First-principles data

CdBeSeTe (P3m1), (11-20) surface, 6.2 Å film by PBE0@PBE => ionization potential 6.60 eV